Computed values

Task: estimate the DFT (PBEsol) result for Fe3Zn (I4/mmm).
Answer: V/N 11.6 Å³/atom

Q: What does LAK give for In2NbSbO8 (P2)?
A: The V/N is 12.4 Å³/atom.

Q: What does PET-OMAD-S (machine-learned potential) give for ordered Zn0.4Cd0.6S0.6Te0.4 (R3m)?
A: The GH is 19.15 GPa, the polycrystalline Young's modulus (Hill) is 51.33 GPa, the C11 is 81.46 GPa, the C12 is 38.42 GPa, the C13 is 36.04 GPa and the C33 is 99.68 GPa.

Task: estimate the r2SCAN meta-GGA result for ZnPo (P63mc) (+2% biaxial strain in the (0001) plane).
Answer: cell parameter a 4.551 Å, unit-cell parameter c 7.268 Å, mass per unit volume 6.989 g cm⁻³, nearest-neighbor distance averaged over all atoms 2.748 Å, minimum first-shell distance around Zn 2.748 Å and first-shell Zn bond distance (max.) 2.773 Å
Experiment gives unstrained ZnPo (sphalerite, F-43m) a density of 7.2 g/cm³.

Q: What does EV93 give for Lu2ScNbO7 (Cmcm)?
A: The computed E_gap is 2.85 eV.

Q: What does r2SCAN meta-GGA give for ZnGaSiN3 (Cc)?
A: The V/N is 10.7 Å³/atom.

Task: estimate the r2SCAN meta-GGA result for ordered RbAlSe1.5S0.5 (P1) (external pressure of 3 GPa).
Answer: V/N 27.2 Å³/atom

Q: What does DFT (PBEsol) give for PtLi8 (I4/mmm)?
A: The formation energy from the elements is -0.15 eV per atom.